At the r²SCAN level, the (010) face of iridarsenite (IrAs2) [P21/c, no. 14] (t_film = 9.1 Å) shows a work function of 4.98 eV.
At the GGA-PBE level, the (001) surface of HfGe2 [Cmcm] (5.6 Å film) shows a work function of 4.05 eV.
According to r²SCAN, a nanosheet of YI has a work function of 4.36 eV.
According to r2SCAN+D3(BJ)-ATM, a Bi_S center (next to 3 Rh) in a sheet of SbRhS4 (x_Bi = 6.25%) (remark: doubtful) has a work function of 5.66 eV.